Calculations on MnSrP2 (I4/mmm, #139) (at 1.5 GPa) with WC yield a density of states within about 0.2 eV of the Fermi energy of 0.874 states/eV per atom and a maximum local spin moment of 2.044 Bohr magnetons.